Calculated properties

ZnCdTe₂ (P4̄m2, #115) ((001) in-plane biaxial strain of +2.4%) was studied in DFT (LDA), where its mean atomic volume equals 30 Å³ per atom.